Simulation summary

polar orthorhombic Pca2_1 phase of HfO2 with 12.5% of its cations replaced by Y plane by plane in adjacent planes normal to its a axis and 3.12% of its O sites vacant for charge compensation, no applied stress or strain, modeled with a Hf28Y4O62 cell
functional: DFT (PBEsol)
lattice constant a: 5.234 Å
cell length b: 5.071 Å
c-axis length: 5.086 Å

Pca2_1 ZrO2:(Gd,Si) with 12.5% Gd and 6.25% Si on the cation sublattice and 3.12% charge-compensating V_O on the O sublattice, fully relaxed, single Zr26Gd4Si2O62 SQS
functional: DFT (PBEsol)
remark: not checked against measurements; the polar phase is strongly distorted
lattice constant a: 5.246 Å
cell length b: 5.095 Å
c-axis length: 5.117 Å

anatase TiO2 with 1 Hf for Ti in 8 formula units, (001) film at 0% biaxial strain, space group P-42m, the ideal anatase cell's axes a ≤ b
functional: DFT (PBEsol)
remark: not checked against measurements
a: 3.795 Å
unit-cell dimension b: 3.795 Å
cell length c: 9.704 Å
formula unit volume V_fu: 34.93 Å3

wurtzite Zn0.67Mg0.33O with Be on 8.33% of the cation sites, stress-free, one quasi-random Zn28Mg16Be4O48 cell
functional: r2SCAN meta-GGA
remark: not checked against measurements
lattice constant a: 3.203 Å
c-axis length: 5.097 Å

polar o-HfO2 with 6.25% of the cations replaced by Sc and 1.56% of the O sites left vacant as compensation, (111) film, biaxial strain ε = +3%, one quasi-random cation arrangement in a Hf30Sc2O63 cell
functional: DFT-LDA
remark: not checked against measurements
lattice constant a: 5.235 Å
cell length b: 5.036 Å
c-axis length: 5.060 Å

polar o-ZrO2 with 6.25% of the cations replaced by Gd and 1.56% of the O sites left vacant as compensation, (111) film, biaxial strain ε = -1%, one quasi-random cation arrangement in a Zr30Gd2O63 cell
functional: DFT (PBEsol)
remark: not checked against measurements
lattice constant a: 5.235 Å
cell length b: 5.057 Å
c-axis length: 5.112 Å

wurtzite Zn0.67Mg0.33O with cerium substituted on 4.17% of cation sites and a compensating cation-vacancy concentration of 4.17% of cation sites, fully relaxed, single Zn28Mg16Ce2O48 SQS
functional: DFT (PBEsol)
remark: not checked against measurements
lattice constant a: 3.296 Å
c-axis length: 5.080 Å

the 180° domain wall on (10-10) in wurtzite Ga0.815Sc0.185N, the zigzag inversion boundary IDB*, one random arrangement of 216 sites
functional: r2SCAN+rVV10
single-domain lattice parameter a: 3.242 Å
single-domain lattice constant c: 5.199 Å

HfO2 in space group Pca2₁ (No. 29), film orientation (111), biaxial strain ε = +1%
functional: DFT-LDA
remark: not checked against measurements
lattice constant a: 5.206 Å
cell length b: 4.997 Å
c-axis length: 5.013 Å

wurtzite AlN with In on 8.33% of the cation sites, (0001) film at 0% biaxial strain, one quasi-random Al44In4N48 cell
functional: DFT-LDA
remark: not checked against measurements
lattice constant a: 3.121 Å
c-axis length: 5.008 Å

Ga0.75Sc0.25N, layered hexagonal, buckling suppressed by constraint, B dopant on 12.5% of cation sites, fully relaxed, single Ga30Sc12B6N48 SQS
functional: DFT-LDA
remark: not checked against measurements
lattice constant a: 3.257 Å
c-axis length: 4.732 Å

anatase TiO2 with 1 P for Ti and 1 N for O in 8 formula units, lowest arrangement found, stress-free, space group P1, the ideal anatase cell's axes a ≤ b
functional: DFT (PBEsol)
remark: not checked against measurements
a: 3.703 Å
unit-cell dimension b: 3.831 Å
cell length c: 9.691 Å
formula unit volume V_fu: 34.37 Å3
maximum angular distortion of the unit cell from 90°: 0.8 deg